LAK on r²SCAN geometries predicts that a Ga atom (with a share of the trapped electrons; neighbours O at 1.93, 2.02, 2.04 and 2.09 Å; nearest metal In at 2.76 Å; 3.01 Å from the defect) at interstitial H (charge -1; as a hydroxyl; nearest metals Zn at 2.3 Å, Zn at 2.5 Å, In at 2.6 Å, In at 2.6 Å and Ga at 3.0 Å) in InGaZnO₄ quenched into the amorphous state at 3 K ps⁻¹ (remark: such values missed their lab check; a learned potential made the glass; it may ionize in a larger cell; metals trap two of the electrons, and in HSE06 such forms are almost never as stable as charge +1) has a quadrupole coupling C_Q of ⁷¹Ga of -15.9 MHz and a field-gradient asymmetry η of 0.64.